compound  symmetry  case  functional  remark  result
cubic Pa2SO3  Pn-3m, #224  -  DFT-PBEsol  doubtful: the cell and its end members may not have kept one structure  excess enthalpy over a mechanical mixture of Fm-3m PaO2 and Fm-3m PaS2 444.4 meV per atom
triclinic SnSiGeO6  P1, #1  -  B3LYP  -  calculated energy band gap 5.05 eV
triclinic BiSb5Se3Te6  P1, #1  neutral selenium-on-antimony antisite (Se_{Sb}) (site 1 of 5), 30-atom cell, from the pure elements  PBE+D3(BJ)  -  defect formation enthalpy ΔH_f 1.01 eV
trigonal ordered Si0.5Ge0.375Sn0.125  P3m1, #156  neutral germanium vacancy (V_{Ge}) (next to 4 Si), 32-atom cell  DFT-PBEsol  -  avg. 1NN radial relaxation around the defect (+ outward, − inward) -0.182 Å; largest displacement of a host atom 0.381 Å